Crystal & Symmetry & System & experiment & Theory & Remark & Result \\
\hline
Ba4SiGe & R-3m & neutral Ge vacancy, 24-atom cell, from the pure elements & - & DFT-PBEsol & - & formation energy 1.6 eV \\
Sr3Au2Sn & P4/mmm & (101) surface, 7.2 Å film & - & DFT-PBEsol & - & surface energy per unit area 0.8 J/m² \\
Cu2LaSrSb2 (11-20) & P-3m1, #164 & 4.4-Å-thick slab & - & SG4 & - & average DOS within approximately ±0.2 eV of the Fermi level 0.685 states/eV per atom \\
ordered Zr0.75Ti0.25N & P-1, #2 & neutral antisite Zr on the Ti sublattice (ZrTi), 32-site supercell & - & DFT-r2SCAN & - & average outward movement of the atoms coordinating the defect site 0.047 Å; greatest distance moved by any host atom 0.052 Å \\
Pd2PtHf & - & (100) film, thickness ≈ 10 Å, indexed as {110} in the underlying tetragonal cell, Ag substituted for the outermost Pd & - & vdW-DF3-opt1 & - & average DOS within approximately ±0.2 eV of the Fermi level 0.511 states/eV per atom \\
Ag8Rh & I4/mmm, #139 & neutral Ag vacancy (VAg) (next to 11 Ag and 1 Rh), Rh-rich environment, 27 atoms per supercell & - & DFT-HSE06 & doubtful: it includes the strain energy of another functional's geometry & formation energy 1.1 eV \\
Zn3Rh4Sb & I4/mmm, #139 & neutral antisite Zn on the Sb sublattice (ZnSb), 32-atom supercell, referenced to the pure elements & - & r²SCAN+SOC & - & formation energy 0.1 eV \\
wurtzite aluminum monophosphide (11-20) & - & 3.9-Å-thick slab & - & DFT (LDA) & - & E_vac − E_CBM 4.0 eV \\
GdPdIn & P-62m & - & a = 7.649, c = 3.886 Å (Fe2P type) & DFT-PBEsol & - & a 7.588 Å; lattice constant c 3.887 Å; crystallographic density Dx 9.729 g/cm^3; ⟨dNN⟩ 2.862 Å; minimum nearest-neighbour distance 2.751 Å \\
InNb4C2P (11-20) & P-6m2, #187 & 4.8-Å-thick slab & - & DFT-HSE06 & doubtful: it includes the strain energy of another functional's geometry & surface energy per unit area 2.4 J/m² \\
Fe5B2Si & I4/mcm & Be substituting for Si, 1 in 4 & - & DFT-r2SCAN & - & average DOS within approximately ±0.4 eV of the Fermi level 0.489 states/eV per atom; electron spin polarization in an energy window around EF -34.40 %; net magnetic moment of the simulation cell (spin only) 45.43 μB; highest spin moment of any atom 2.589 μB \\
KScTi2O6 & C2/c & - & - & DFT-r2SCAN & - & a 9.296 Å; cell length b 11.63 Å; lattice constant c 6.381 Å \\